rhombohedral Cd5HgSSe5 [R3], neutral H in an interstitial position (H_i), 24-atom cell, from the pure elements by LDA (remark: doubtful: it includes the strain energy of another functional's geometry) -> defect formation energy 1.15 eV
tetragonal FrKAu4P2 [I-4m2], neutral native P interstitial (P_i), 32-atom cell, from the pure elements by HSE (remark: doubtful: it includes the strain energy of another functional's geometry) -> defect formation energy 2.21 eV
W4STe7 [P3m1], neutral S-on-Te antisite (site 1 of 7), 36-atom cell, from the pure elements by LDA (remark: doubtful: it includes the strain energy of another functional's geometry) -> defect formation energy -1.10 eV
monoclinic Ge7Si [Pm], neutral vacancy on the Ge sublattice (V_Ge) (site 12 of 14), 64-atom cell, Ge-rich by HSE (remark: doubtful: it includes the strain energy of another functional's geometry) -> defect formation energy 3.00 eV
tetragonal TiMoAl6 [P4/mmm], neutral vacancy on the Ti sublattice (V_Ti), 32-atom cell, from the pure elements by HSE (remark: doubtful: it includes the strain energy of another functional's geometry) -> defect formation energy 3.26 eV
monoclinic Pb4SSeTe2 [P2/m], neutral vacancy on the Pb sublattice (V_Pb) (next to 1 S, 2 Se and 3 Te), 32-atom cell, from the pure elements by PET-MAD-S 1.6 (machine-learned potential) -> defect formation energy 1.36 eV
InGa3Se3S, neutral Ga-on-In antisite in a sheet, 32-atom cell, from the pure elements by PET-OMAD-S+D3(BJ) (machine-learned potential) -> defect formation energy -0.39 eV
tetragonal Ru4IrNiAl6 [P4mm], neutral vacancy on the Ru sublattice (V_Ru) (site 4 of 4), 48-atom cell, from the pure elements by optPBE-vdW (remark: doubtful: it includes the strain energy of another functional's geometry) -> defect formation energy 1.15 eV
trigonal Rh2Pt7 [P-31m], neutral vacancy on the Pt sublattice (V_Pt) (next to 10 Pt and 2 Rh), 27-atom cell, Rh-rich by PET-OMat-S (machine-learned potential) -> defect formation energy 0.83 eV
triclinic potassium manganese chloride (KMnCl3) [P-1], neutral vacancy on the Cl sublattice (V_Cl) (site 3 of 3), 30-atom cell, from the pure elements by LDA (remark: doubtful: it includes the strain energy of another functional's geometry) -> defect formation energy 4.23 eV
tetragonal Y3Al2 [P4/mbm], neutral Al antisite on the Y site (Al_Y) (4-fold site), 30-atom cell, Al-rich by vdW-DF2 (remark: doubtful: it includes the strain energy of another functional's geometry) -> defect formation energy -1.14 eV
monoclinic LaCuO3 [P2_1/c], neutral vacancy on the La sublattice (V_La), 40-atom cell, from the pure elements by PBEsol+D3 (remark: doubtful: it includes the strain energy of another functional's geometry) -> defect formation energy 12.71 eV
monoclinic KAlS2 [C2], neutral vacancy on the K sublattice (V_K), 32-atom cell, from the pure elements by rMS-RPBEl (remark: doubtful: it includes the strain energy of another functional's geometry) -> defect formation energy 3.61 eV
orthorhombic Sc5Si2Bi [Fmmm], neutral vacancy on the Bi sublattice (V_Bi), 32-atom cell, from the pure elements by r2SCAN+D3(BJ) -> defect formation energy 4.18 eV
monoclinic CaPd6In6 [C2/m], neutral vacancy on the Pd sublattice (V_Pd) (site 1 of 2), 26-atom cell, from the pure elements by WC (remark: doubtful: it includes the strain energy of another functional's geometry) -> defect formation energy 1.59 eV
InAlAsSb [P3m1], neutral In-on-As antisite (next to 1 Al and 3 In), 32-atom cell, from the pure elements by LDA (remark: doubtful: it includes the strain energy of another functional's geometry) -> defect formation energy 1.89 eV
rhombohedral Zr4TiC5 [R-3m], neutral N in an interstitial position (N_i), 30-atom cell, from the pure elements by r²SCAN -> defect formation energy 2.06 eV
Ta2WRu9 [P4/mmm], neutral Ru vacancy (site 1 of 4), 48-atom cell, from the pure elements by MACE-MPA-0 (machine-learned potential) -> defect formation energy 2.32 eV
trigonal Ti2CN [P3m1], neutral vacancy on the N sublattice (V_N) (site 3 of 3), 48-atom cell, from the pure elements by GGA-PBEsol -> defect formation energy 2.88 eV
trigonal W2CrS4Se2 [P3m1], neutral native Cr interstitial (Cr_i), 36-atom cell, from the pure elements by rVV10 (remark: doubtful) -> defect formation energy 2.02 eV
orthorhombic BaLaCuS2Se [Cmcm], neutral Cu antisite on the S site (Cu_S), 36-atom cell, from the pure elements by vdW-DF3-opt1 (remark: doubtful: it includes the strain energy of another functional's geometry) -> defect formation energy 4.99 eV
Cd4Zn2S5Te [Cm], neutral Cd vacancy (site 1 of 4), 24-atom cell, from the pure elements by r2SCAN+D3(BJ)-ATM (remark: doubtful: it includes the strain energy of another functional's geometry) -> defect formation energy 3.92 eV
MgZn5O6 [C2/m], neutral Mg-on-Zn antisite (site 3 of 3), 36-atom cell, from the pure elements by TM (remark: doubtful: it includes the strain energy of another functional's geometry) -> defect formation energy -2.92 eV
SbP [R3m], neutral Sb vacancy, 32-atom cell, Sb-rich by MS0 (remark: doubtful: it includes the strain energy of another functional's geometry) -> defect formation energy 1.54 eV
orthorhombic KHg2AlS4 [I222], neutral Hg antisite on the Al site (Hg_Al), 32-atom cell, from the pure elements by MACE-MPA-0 (machine-learned potential) -> defect formation energy 3.42 eV
trigonal Hf6IrSb2 [P31m], neutral vacancy on the Hf sublattice (V_Hf) (13-fold site), 27-atom cell, from the pure elements by SevenNet-0 (machine-learned potential) -> defect formation energy 1.61 eV
Ta3W [R-3m], neutral H interstitial, 32-atom cell, W-rich by HSE (remark: doubtful: it includes the strain energy of another functional's geometry) -> defect formation energy -0.37 eV
orthorhombic Tl2Cu2GeTe4 [Fmm2], neutral Ge antisite on the Tl site (Ge_Tl), 36-atom cell, from the pure elements by PET-OMat-S (machine-learned potential) -> defect formation energy 1.06 eV
aluminum (Al), neutral O in an interstitial position (O_i), 27-atom cell, from the pure elements by r2SCAN+rVV10 (remark: doubtful: it includes the strain energy of another functional's geometry) -> defect formation energy -3.79 eV
hexagonal Ca3Mg4 [P6_3/m], neutral native Ca interstitial (Ca_i), 28-atom cell, Mg-rich by r²SCAN -> defect formation energy 1.10 eV
CsCaMnCl6 [C2], neutral Cs interstitial, 27-atom cell, from the pure elements by HSE (remark: doubtful: it includes the strain energy of another functional's geometry) -> defect formation energy -3.48 eV
trigonal RbLiSiF6 [P312], neutral O in an interstitial position (O_i), 27-atom cell, from the pure elements by r2SCAN+D4 -> defect formation energy 2.61 eV